At the TASK level, niobium(IV) sulfide (NbS2) [#160] shows a N(E) within ~0.2 eV of E_F of 0.652 states/eV per atom.

According to HSE06 hybrid DFT, Al3GaO4 [#5] (+1% isotropic strain within the (001) plane) has a unit cell dimension a of 5.046 angstrom, a lattice parameter b of 8.373 angstrom, a lattice constant c of 4.993 angstrom, a D_calc of 3.407 g/cm3, an average distance from each atom to its closest neighbor of 1.895 angstrom and a minimum first-shell distance around Al of 1.855 angstrom.

According to r2SCAN meta-GGA, Pt2CoPdNi4Si4 [Amm2] (-0.5% biaxial strain in the (001) plane) has a unit cell dimension a of 3.470 angstrom, a lattice parameter b of 6.955 angstrom, a lattice constant c of 12.07 angstrom, a D_calc of 10.29 g/cm3, an average distance from each atom to its closest neighbor of 2.293 angstrom and a minimum first-shell distance around Pt of 2.341 angstrom.

According to TM, MnGe2SeTe2 [#71] (remark: not the ground state) has a largest atomic spin magnetic moment of 4.294 μ_B.

At the PET-MAD-S 1.6+D3(BJ) (machine-learned potential) level, C4H4TlI3N2 [#2] (remark: without LO-TO splitting) shows a maximum zone-center phonon frequency (no LO-TO splitting) of 3176 cm-1.

At the HSE06 hybrid DFT level, SrCaMg4Al4N8 [#1] (+1.5% isotropic strain within the (001) plane) shows a calculated electronic band gap of 3.45 eV.

At the WC level, MnTcF6 [Fm-3m] (spins alternating (001) planes) shows a largest atomic spin magnetic moment of 4.499 μ_B.

According to r2SCAN meta-GGA, In2Al3As4Sb [I-4m2] has an orientationally averaged effective hole mass (harmonic average) of 0.181 m₀.

According to PET-OMAD-S (machine-learned potential), ThCr2Si2-type BaPd2As2 [I4/mmm] (at 3 GPa) has an atomic volume of 19.9 Å^3/atom.

According to HSE06 hybrid DFT, RbKCu2C4 [P-4m2] (at 2 GPa) has a ΔV/V_0 of -10.54 %.

At the r2SCAN meta-GGA level, TiGeO4 [#12] shows an atomic volume of 10.9 Å^3/atom.

According to DFT (PBEsol), Sr3NbFe2O9 [#164] has a second-order elastic constant C13 of 82.39 GPa, a second-order elastic constant C33 of 284.0 GPa, a second-order elastic constant C44 of 88.89 GPa, a Hill-averaged Poisson ratio of 0.243, a polycrystalline longitudinal elastic wave velocity v_l of 6.852 km s⁻¹ and a polycrystalline transverse sound velocity of 3.994 km s⁻¹.